Calculated properties

Q: What does r²SCAN give for SrMgTiO$_4$ (space group P2/c)?
A: The volume is 13.1 Å³/atom.